DFT results

periclase (magnesium monoxide), Ga–Ti complex (Ga(Mg)–Ti(Mg)), charge 0, spin 1/2, about C2v symmetry, nucleus: O with 5 Mg at 2.10 to 2.14 Å and 1 Ti at 2.11 Å, 2.11 Å from the atom with the most spin, mean of 2 alike | HSE06 (remark: this charge is never the stable one) | principal component of A(¹⁷O) with the smallest absolute value 3.53 MHz | ¹⁷O HFC principal value A_ii (second largest in magnitude) 3.83 MHz | ¹⁷O principal hyperfine coupling constant (largest in magnitude) -9.34 MHz | core correction A_1c to the ¹⁷O Fermi-contact hyperfine coupling 2.08 MHz